Within PBE, a neutral Te vacancy defect (Vac_{Te}) (site 1 of 4) in Cd₃MgTe₄ (space group P3m1, trigonal) (32-atom cell) is found to have a mean outward shift of the defect site's first shell of neighbours of 0.083 Å and a largest shift of a host atom of 1.399 Å.

Within PBE, a neutral Be vacancy defect (Vac_{Be}) in BBe₂F₂O₃Rb (space group R32, rhombohedral) (36-atom cell) is found to have a mean outward shift of the defect site's first shell of neighbours of 0.171 Å and a largest shift of a host atom of 0.366 Å.

Within LDA, a neutral Zn vacancy in Mg2ZnO3 (space group P-3m1) (48-atom cell) is found to have a mean outward shift of the defect site's first shell of neighbours of 0.090 Å and a largest shift of a host atom of 0.116 Å.

Within PBE+D3(BJ), a neutral S vacancy (next to 2 Sn) in SnSiS4 (space group P-4m2) (24-atom cell) is found to have a mean outward shift of the defect site's first shell of neighbours of -0.241 Å and a largest shift of a host atom of 0.246 Å.

Within PBE, a neutral Pb-on-Pd antisite (5-fold site) in PbPd2As2 (space group P4/nmm) (30-atom cell) is found to have a mean outward shift of the defect site's first shell of neighbours of 0.294 Å and a largest shift of a host atom of 0.310 Å.

A neutral Sn vacancy defect (Vac_{Sn}) (site 4 of 4) in Ge₂SeSn₄Te₅ (space group P3m1, trigonal) (36-atom cell) was studied in PBE, where its mean outward shift of the defect site's first shell of neighbours equals 0.041 Å and its largest shift of a host atom equals 0.160 Å.

A neutral Ge vacancy defect (Vac_{Ge}) (site 1 of 7) in Ge₇Sn (space group R3m, rhombohedral) (32-atom cell) was studied in r2SCAN, where its mean outward shift of the defect site's first shell of neighbours equals -0.286 Å and its largest shift of a host atom equals 0.322 Å.

Within PBE, a neutral Zn vacancy (site 2 of 3) in MgZn5O6 (space group R3) (24-atom cell) is found to have a mean outward shift of the defect site's first shell of neighbours of 0.273 Å and a largest shift of a host atom of 0.356 Å.

A neutral Al-on-Ga antisite (next to 4 As) in Ga5AlP2As4 (space group R3) (24-atom cell) was studied in PBEsol, where its mean outward shift of the defect site's first shell of neighbours equals 0.004 Å and its largest shift of a host atom equals 0.006 Å.

Within PBE+D3(BJ), a neutral Se vacancy defect (Vac_{Se}) (site 2 of 4) in NbSe₈W₃ (space group Pmm2, orthorhombic) (24-atom cell) is found to have a mean outward shift of the defect site's first shell of neighbours of -0.111 Å and a largest shift of a host atom of 0.147 Å.

Neutral Ni on the S site (Ni_{S}) in pyrite-type nickel disulphide (24-atom cell) was studied in PBEsol, where its mean outward shift of the defect site's first shell of neighbours equals 0.059 Å and its largest shift of a host atom equals 0.175 Å.

A neutral Se vacancy defect (Vac_{Se}) (site 2 of 2) in Cd₄Mg₂S₃Se₃ (space group P-3m1, trigonal) (36-atom cell) was studied in PBE, where its mean outward shift of the defect site's first shell of neighbours equals 0.028 Å and its largest shift of a host atom equals 0.035 Å.

A neutral Te vacancy defect (Vac_{Te}) (site 1 of 4) in antimony tritelluride (space group Immm, orthorhombic) (30-atom cell) was studied in PBEsol, where its mean outward shift of the defect site's first shell of neighbours equals -0.720 Å and its largest shift of a host atom equals 1.583 Å.

A neutral Sr vacancy defect (Vac_{Sr}) in Al₄Sr (space group I4/mmm, tetragonal) (25-atom cell) was studied in PBE, where its mean outward shift of the defect site's first shell of neighbours equals -0.017 Å and its largest shift of a host atom equals 0.059 Å.

Within PBEsol, a neutral Al vacancy defect (Vac_{Al}) (next to 8 Al, 2 Nb and 2 Ta) in Al₆NbTa (space group C2/m, monoclinic) (24-atom cell) is found to have a mean outward shift of the defect site's first shell of neighbours of -0.027 Å and a largest shift of a host atom of 0.068 Å.

A neutral Se-on-Te antisite (5-fold site) in Y4SeSTe4 (space group Imm2) (30-atom cell) was studied in r2SCAN, where its mean outward shift of the defect site's first shell of neighbours equals -0.107 Å and its largest shift of a host atom equals 0.429 Å.

A neutral In vacancy defect (Vac_{In}) (next to 3 P and 1 Sb) in Al₃In₃P₂Sb₄ (space group P3m1, trigonal) (36-atom cell) was studied in PBE, where its mean outward shift of the defect site's first shell of neighbours equals -0.169 Å and its largest shift of a host atom equals 0.383 Å.

A neutral Ge vacancy defect (Vac_{Ge}) (site 2 of 3) in Ge₇Si (space group R3, rhombohedral) (32-atom cell) was studied in PBEsol, where its mean outward shift of the defect site's first shell of neighbours equals -0.488 Å and its largest shift of a host atom equals 1.181 Å.

A neutral O vacancy defect (Vac_{O}) in tausonite (strontium titanium oxide) (40-atom cell) was studied in PBE, where its mean outward shift of the defect site's first shell of neighbours equals 0.082 Å and its largest shift of a host atom equals 0.108 Å.

Within PBE, a neutral O vacancy defect (Vac_{O}) in h-BN-type magnesia (32-atom cell) is found to have a mean outward shift of the defect site's first shell of neighbours of 0.015 Å and a largest shift of a host atom of 0.053 Å.

Within PBE+D3(BJ), a neutral S vacancy (site 2 of 5) in W2V2S5Te3 (space group Cm) (24-atom cell) is found to have a mean outward shift of the defect site's first shell of neighbours of 0.095 Å and a largest shift of a host atom of 0.165 Å.

Within PBE, a neutral O vacancy in rutile GeO2 (space group P42/mnm) (24-atom cell) is found to have a mean outward shift of the defect site's first shell of neighbours of -0.036 Å and a largest shift of a host atom of 0.105 Å.

A neutral Ca vacancy in CaIrO3 (space group Cmcm) (30-atom cell) was studied in PBEsol, where its mean outward shift of the defect site's first shell of neighbours equals 0.076 Å and its largest shift of a host atom equals 0.154 Å.

Within r2SCAN, a neutral Ba vacancy defect (Vac_{Ba}) in cubic perovskite BaMoO₃ (space group Pm-3m, cubic) (40-atom cell) (remark: doubtful: the cell's symmetry or starting geometry may have kept it from a lower structure) is found to have a mean outward shift of the defect site's first shell of neighbours of 0.005 Å and a largest shift of a host atom of 0.062 Å.